DFT results

monoclinic W<sub>2</sub>VSnS<sub>8</sub> [#8], chromium substituting for tungsten (site 1 of 2), substituted fraction x = 1/4 by PBEsol+DMFT -> largest long-lived d-shell local moment in the paramagnetic state 1.119 Bohr magnetons, largest instantaneous d-shell magnetic moment 2.311 Bohr magnetons
SrMnIrP2 [I-4m2], (100) surface, 7.9 Å film by PBEsol+DMFT -> largest long-lived d-shell local moment in the paramagnetic state 2.797 Bohr magnetons, largest instantaneous d-shell magnetic moment 3.073 Bohr magnetons
rhombohedral Co<sub>2</sub>Pt<sub>2</sub>Ni<sub>3</sub> [#160], (11-20) facet, 3.9-Å-thick slab by PBEsol+DMFT -> largest long-lived d-shell local moment in the paramagnetic state 1.789 Bohr magnetons, largest instantaneous d-shell magnetic moment 1.964 Bohr magnetons, QP mass enhancement 4.328
orthorhombic CdVO<sub>3</sub> [#62] by PBEsol+DMFT -> largest long-lived d-shell local moment in the paramagnetic state 0.997 Bohr magnetons, largest instantaneous d-shell magnetic moment 1.584 Bohr magnetons
orthorhombic Ti<sub>4</sub>C<sub>3</sub>O [#65], neutral vacancy on the oxygen sublattice, calculated in a cell of 32 atoms by PBEsol+DMFT -> largest long-lived d-shell local moment in the paramagnetic state 0.070 Bohr magnetons, largest instantaneous d-shell magnetic moment 1.516 Bohr magnetons
Fe4Co3Ni [Pmmm] by PBEsol+DMFT -> largest long-lived d-shell local moment in the paramagnetic state 2.428 Bohr magnetons, largest instantaneous d-shell magnetic moment 2.684 Bohr magnetons
Cr4GeC2As [P-6m2] by PBEsol+DMFT -> largest long-lived d-shell local moment in the paramagnetic state 0.535 Bohr magnetons, largest instantaneous d-shell magnetic moment 2.005 Bohr magnetons
orthorhombic Mn<sub>3</sub>AlB<sub>4</sub> [#47], neutral vacancy on the aluminum sublattice, calculated in a cell of 32 atoms by PBEsol+DMFT -> largest long-lived d-shell local moment in the paramagnetic state 1.275 Bohr magnetons, largest instantaneous d-shell magnetic moment 2.179 Bohr magnetons
Mn9Si2Ge [P-3m1] by PBEsol+DMFT -> largest long-lived d-shell local moment in the paramagnetic state 2.536 Bohr magnetons, largest instantaneous d-shell magnetic moment 3.006 Bohr magnetons
3R-NbSe2 [R3m] by PBEsol+DMFT -> largest long-lived d-shell local moment in the paramagnetic state 0.283 Bohr magnetons, largest instantaneous d-shell magnetic moment 1.714 Bohr magnetons, QP mass enhancement 1.195
rhombohedral Mg<sub>2</sub>Fe<sub>3</sub>P [#166] by PBEsol+DMFT (remark: not the ground state) -> largest long-lived d-shell local moment in the paramagnetic state 1.342 Bohr magnetons, largest instantaneous d-shell magnetic moment 2.082 Bohr magnetons
manganese aluminium boride MAB phase [#65], nitrogen substituting for boron, substituted fraction x = 1/10 by PBEsol+DMFT -> largest long-lived d-shell local moment in the paramagnetic state 1.554 Bohr magnetons, largest instantaneous d-shell magnetic moment 2.448 Bohr magnetons